Relaxed structures from a DFT study of the aqueous cleavage of the Ti-N bond of TiF3-NHTi(OH)3 (a cluster model of the oxidised surface of a nitride of Ti) by H3PO4; 3 further explicit waters

They can include metastable forms and fragments. Learned potentials proposed many of the starting structures.

The reactants' complex (3 F, 13 H, 1 N, 10 O, 1 P and 2 Ti atoms, singlet), relaxed in B3LYP-D4 in a continuum of water:
30
pbc="F F F"
O 1.56 -1.764 -0.205
Ti -0.22 -1.999 0.211
O -0.67 -1.089 1.657
O -0.693 -3.727 0.307
N -1.255 -1.153 -1.302
Ti -0.769 0.661 -2.428
F -0.297 -0.43 -3.783
F -0.227 2.239 -3.144
F -2.522 0.821 -2.801
O 2.743 2.407 2.385
P 1.794 1.355 1.65
O 0.731 0.845 2.586
O 1.312 2.034 0.389
O 2.819 0.187 1.28
O -1.08 1.619 -0.636
O -2.808 0.656 1.083
O 1.22 0.49 -1.746
H 2.152 -2.491 -0.464
H -0.114 -0.327 2.067
H -1.205 -4.163 1.01
H -2.195 -0.971 -0.928
H 3.03 2.142 3.275
H -1.386 -1.872 -2.025
H -2.212 -0.037 1.44
H -0.252 1.845 -0.119
H -1.775 1.302 0.022
H 2.406 -0.561 0.777
H -2.997 1.243 1.831
H 1.492 -0.388 -1.392
H 1.42 1.125 -0.998

An intermediate (3 F, 13 H, 1 N, 10 O, 1 P and 2 Ti atoms, singlet), relaxed in B3LYP-D4 in a continuum of water:
30
pbc="F F F"
O 1.76 -2.218 0.122
Ti 2.337 -0.547 -0.409
O 4.115 -0.622 -0.238
O 1.557 -0.614 -2.086
N 1.443 0.306 1.258
Ti -0.546 1.02 1.184
F 0.102 2.274 -0.063
F -0.292 2.231 2.537
F -0.962 -0.299 2.388
O -0.899 -1.555 -2.273
P -1.544 -1.464 -0.833
O -0.874 -2.589 0.053
O -1.101 -0.097 -0.267
O -3.012 -1.68 -0.9
O -2.488 1.788 1.116
O -4.433 0.37 0.147
O 2.525 1.586 -0.923
H 2.214 -2.763 0.786
H 4.796 -0.331 -0.867
H 1.696 0.114 -2.714
H 1.476 -0.382 2.017
H 0.053 -1.227 -2.289
H 3.205 2.076 -0.432
H 0.125 -2.51 0.124
H -2.819 2.309 1.865
H -3.263 1.251 0.734
H -3.976 -0.403 -0.278
H -4.889 0.829 -0.574
H 1.673 2.05 -0.747
H 2.021 1.097 1.562

An intermediate (3 F, 13 H, 1 N, 10 O, 1 P and 2 Ti atoms, singlet), relaxed in B3LYP-D4 in a continuum of water:
30
pbc="F F F"
O 1.824 -1.803 0.692
Ti 2.55 -0.173 0.064
O 4.129 -0.17 0.494
O 2.543 -0.811 -1.952
N 1.506 0.937 1.55
Ti -0.478 1.268 1.123
F -0.72 2.399 2.534
F 0.026 2.69 0.011
F -1.073 -0.155 2.092
O -2.278 -1.147 -1.537
P -0.743 -1.165 -1.222
O 0.021 -1.325 -2.499
O -0.311 0.106 -0.461
O -0.54 -2.375 -0.224
O -2.506 1.665 0.535
O -3.925 -0.625 0.462
O 2.337 1.726 -0.965
H 0.369 -2.301 0.221
H 3.106 -1.58 -2.138
H 1.618 -1.041 -2.283
H 1.572 0.41 2.427
H -2.903 -1.01 -0.764
H 1.513 2.234 -0.795
H 2.382 -2.465 1.127
H -3.109 0.874 0.53
H -2.63 2.11 -0.319
H -3.833 -1.179 1.255
H -4.871 -0.628 0.243
H 2.453 1.696 -1.928
H 1.97 1.835 1.727

The products' complex (3 F, 13 H, 1 N, 10 O, 1 P and 2 Ti atoms, singlet), relaxed in B3LYP-D4 in a continuum of water:
30
pbc="F F F"
O -1.189 0.398 2.041
Ti 0.641 0.838 2.136
O 1.185 -1.118 2.652
O -0.039 0.899 -1.958
N 0.298 2.432 0.708
Ti -1.772 -0.4 -2.057
F -3.249 -1.447 -2.049
F -1.152 -1.005 -3.653
F -2.555 1.093 -2.786
O -0.678 -1.53 -1.007
P 0.807 -1.988 -0.77
O 1.113 -3.061 -1.924
O 0.945 -2.631 0.581
O 1.73 -0.82 -1.07
O -2.36 0.481 -0.255
O 2.369 0.654 0.955
O 0.948 1.669 3.509
H -1.807 0.678 2.735
H 1.097 -1.763 1.867
H 0.778 0.372 -1.714
H -0.511 3.006 0.961
H 0.11 2.038 -0.224
H 1.1 3.06 0.615
H 0.628 -3.898 -1.83
H 0.694 -1.505 3.395
H -2.764 1.362 -0.296
H 2.208 0.07 0.139
H 3.151 0.295 1.405
H 0.169 1.417 -2.751
H -1.895 0.402 0.645

The reactants' complex (3 F, 13 H, 1 N, 10 O, 1 P and 2 Ti atoms, singlet), relaxed in B3LYP-D4 in a continuum of water:
30
pbc="F F F"
O 1.628 -1.66 0.368
Ti -0.146 -2.049 -0.128
O -0.545 -1.191 1.795
O -0.795 -3.618 0.515
N -1.605 -0.702 -0.735
Ti -1.232 1.046 -1.93
F -0.95 -0.084 -3.316
F -0.916 2.63 -2.791
F -3.022 1.246 -2.058
O 2.287 2.529 2.767
P 1.703 1.516 1.684
O 0.208 1.312 1.883
O 2.086 2.059 0.336
O 2.453 0.162 2.019
O -1.227 2.035 -0.116
O 0.132 -2.407 -1.871
O 0.796 0.924 -1.557
H 2.299 -1.756 -0.327
H -1.439 -1.298 2.155
H -1.043 -4.351 -0.073
H -2.159 -0.402 0.071
H 2.046 2.328 3.688
H -2.244 -1.251 -1.323
H -0.039 -1.891 -2.677
H -0.672 1.751 0.694
H -2.061 2.411 0.208
H 2.152 -0.597 1.414
H -0.296 -0.221 1.904
H 1.307 1.407 -0.812
H 1.295 0.125 -1.786

The reactants' complex (3 F, 13 H, 1 N, 10 O, 1 P and 2 Ti atoms, singlet), relaxed in B3LYP-D4 in a continuum of water:
30
pbc="F F F"
O -1.175 3.245 -1.125
Ti -0.525 1.843 -0.594
O 1.372 1.832 -1.6
O 1.419 -0.832 -0.794
N -0.973 0.368 -2.035
Ti -0.277 -1.628 -1.914
F 0.254 -3.266 -1.307
F -1.671 -2.222 -2.88
F 0.847 -1.399 -3.307
O 1.355 -0.226 1.756
P 0.329 -0.919 2.639
O -0.849 0.108 2.941
O -0.193 -2.222 2.109
O 0.923 -1.207 4.09
O -1.337 -1.541 -0.15
O 0.744 2.185 1.027
O -1.763 0.999 0.605
H 1.375 2.037 -2.55
H 1.761 0.935 -1.506
H 1.374 -0.661 0.201
H -0.683 0.699 -2.962
H -1.239 0.5 2.1
H -0.914 -1.933 0.679
H 2.248 -1.312 -0.951
H 1.339 -0.439 4.519
H -1.672 -0.646 0.131
H 1.528 2.738 0.88
H 1.066 1.3 1.401
H -2.666 1.345 0.677
H -1.997 0.319 -2.077
